Calculated properties

* monoclinic hafnium dioxide (P21/c), pair made of La replacing Hf and C replacing O, on the O site with 4 Hf neighbours at a mean 2.20 Å, net spin 1 μB at charge 0 and 0 μB at charge -1: DFT (r2SCAN) (remark: such values missed their lab check) FWHM at 0 K of the luminescence from electron capture by a centre of charge 0 0.50 eV
* HfZrO4 (Pc), vacancy of O next to a vacancy of O, on the O site with 2 Hf + 1 Zr neighbours at a mean 2.11 Å and the O site with 2 Hf + 2 Zr neighbours at a mean 2.19 Å, net spin 1 μB at charge +3 and 0 μB at charge +2, in a metastable form at charge +3: hybrid DFT (HSE06) (remark: one charge is never the lowest (negative U); the pair isn't bound at some charges; such values missed their lab check) FWHM at 0 K of the luminescence from electron capture by a centre of charge +3 0.48 eV